crystal & case & method & remark & specific resistance added to the clean boundary's [fΩ m²] & specific resistance [fΩ m²] & mean electron reflection probability [%] & Landauer conductance per area [×10¹⁵ S/m²] \\
\hline
B solute at the Σ19(116)[1-10] symmetric tilt GB in bcc W & interstitially segregated, 3.23 solute atoms per square nanometre & PBEsol with spin–orbit coupling + Landauer transport & the same calculation in r2SCAN missed its lab check on pure metals' clean boundaries; the functionals differ widely on the added resistance; may not be converged & -0.010 & 1.41 & 53.4 & 0.3785 \\
Mg at the Σ5 (310)[001] symmetric tilt grain boundary in fcc Rh & substituting for Rh, 4.38 solute atoms per nm² & LAK + Landauer transport & the same calculation in r2SCAN missed its lab check on pure metals' clean boundaries; the solute changed the boundary's structure; may not be converged & 0.039 & 0.541 & 56.3 & 1.041 \\
Ru-decorated Σ3(112)/[1-10] STGB in fcc-Ir & replacing Ir, 1.38 solute atoms per nm² & PBEsol + Landauer transport & the same calculation in r2SCAN missed its lab check on pure metals' clean boundaries; the solute hardly binds there; the solute's site lies off the boundary plane; may not be converged & 0.014 & 0.576 & 53.7 & 0.9320 \\
Sn at the (20-21)[1-210] symmetric tilt boundary in hexagonal close-packed Ru & replacing Ru, 4.18 solute atoms per nm² & LAK + Landauer transport & the same calculation in r2SCAN missed its lab check on pure metals' clean boundaries; may not be converged & 0.326 & 0.792 & 54.4 & 0.6862 \\
Ag at the grain boundary of a Σ13 (431)[-111] symmetric tilt bicrystal of bcc Mo & replacing Mo, 3.95 solute atoms per nm² & r²SCAN + Landauer transport & this method missed its lab check on pure metals' clean boundaries; may not be converged & 0.115 & 0.926 & 52.3 & 0.5646 \\
Ni substituting for Al at the Σ5 (310)[001] symmetric tilt grain boundary in θ-CuAl2 & 2.2 solute atoms/nm² & r²SCAN + Landauer transport & this method missed its lab check on pure metals' clean boundaries; may include another fault beside the boundary; may not be converged & 0.095 & 0.597 & 35.6 & 0.5959 \\
W at the Σ17 (410) symmetric tilt grain boundary about [001] in fcc Cu & replacing Cu, 1.26 solute atoms per nm² & r²SCAN + Landauer transport & this method missed its lab check on pure metals' clean boundaries; may not be converged & 0.277 & 0.406 & 31.6 & 0.7772 \\